With HSE06, we obtain for monoclinic CoAu5In4(010) surface (space group Cm) (slab thickness = 6.6 Å) (remark: doubtful) a work function of 4.32 eV.

Calculations on a two-dimensional (2D) nanosheet of monoclinic ordered WSe0.5Te1.5 (space group Pm) (4-layer slab) with HSE06+D3(BJ) (remark: doubtful) yield a work function of 4.47 eV.

With BEEF-vdW, we obtain for tetragonal CaY8(110) surface (space group I4/mmm) (slab thickness = 7.5 Å) a work function of 3.01 eV.

Calculations on monoclinic Zr3FeCu(100) surface (space group C2/m) (slab thickness = 11.8 Å) with HSE03 yield a work function of 2.85 eV.

Calculations on orthorhombic Ba3Pd2Ga2(010) surface (space group Immm) (slab thickness = 9.8 Å) with PBEsol yield a work function of 2.60 eV.

With r2SCAN+rVV10, we obtain for the (0001) surface of Sc4Pd2Ag (space group R-3m) (7.4 Å film) a work function of 2.84 eV.

With PBEsol, we obtain for a slab cut parallel to the (100) plane of TiMn2Ga3 (film thickness ca. 8 Å, Miller indices {110} in the underlying tetragonal lattice, Sn substitution at the outermost Ga positions) a work function of 4.06 eV.

Calculations on a (10-10) film of Mg2Ir3Sb (about 8 Å thick (on the ordered crystal's own axes), with Zn for the outermost Mg) with HSEsol yield a work function of 4.96 eV.

With HSE06, we obtain for tetragonal MnFeCoNi(100) surface (space group I-4m2) (slab thickness = 3.5 Å) a work function of 4.24 eV.

Calculations on tetragonal Ta4Ru5Zn(110) surface (space group P4/mmm) (slab thickness = 8.9 Å) with r2SCAN+SOC yield a work function of 4.69 eV.

Calculations on a slab cut parallel to the (010) plane of Bi2InSbTe6 (thickness t ≈ 10 Å (ordered-cell indices), Ga substitution at the outermost Sb sites) with PBEsol yield a work function of 4.24 eV.

Calculations on hexagonal Ti2NiAl3(10-10) surface (space group P63/mmc) (slab thickness = 4.4 Å) with r2SCAN (remark: doubtful) yield a work function of 4.13 eV.

Calculations on a slab cut parallel to the (110) plane of MnFe2PdNi2 (thickness t ≈ 7 Å (ordered-cell indices), Co substitution at the outermost Mn sites) with HSEsol yield a work function of 4.38 eV.

Calculations on tetragonal B2NP(100) surface (space group P-4m2) (slab thickness = 10.1 Å) with PBEsol (remark: doubtful) yield a work function of 4.91 eV.

Calculations on the (101) surface of Y3Ru2Ni (space group P4/mmm) (9.6 Å film) with vdW-DF2 yield a work function of 2.90 eV.

With PBEsol, we obtain for cubic HfNi2Ga(110) surface (space group Fm-3m) (slab thickness = 4.2 Å) a work function of 4.04 eV.

Calculations on tetragonal Mg3IrAu2(110) surface (space group P4/mmm) (slab thickness = 6.6 Å) with optB86b-vdW yield a work function of 4.33 eV.

Calculations on a (010) film of Sc3In2Se6 (about 12 Å thick (on the ordered crystal's own axes), with Bi for the outermost In) with HSE06 yield a work function of 4.23 eV.

Calculations on hexagonal CuZnAs(11-20) surface (space group P63mc) (slab thickness = 6.2 Å) with r2SCAN yield a work function of 5.08 eV.

With HSEsol, we obtain for a slab cut parallel to the (110) plane of YAg2In (thickness ~10 Å, Au replacing the outermost Ag atoms) a work function of 3.76 eV.

Calculations on tetragonal ZrAuCu(100) surface (space group I4mm) (slab thickness = 6.8 Å) with r2SCAN yield a work function of 3.78 eV.

Calculations on tetragonal MgSc4Al5(110) surface (space group P4/mmm) (slab thickness = 8.9 Å) with HSE12s yield a work function of 3.67 eV.

With PBEsol, we obtain for a slab cut parallel to the (100) plane of PdAuAg (thickness ≈ 9 Å, indices referred to the ordered cell) a work function of 5.08 eV.

Calculations on CrB-type VB(100) surface (slab thickness = 7.5 Å) with PBEsol yield a work function of 4.20 eV.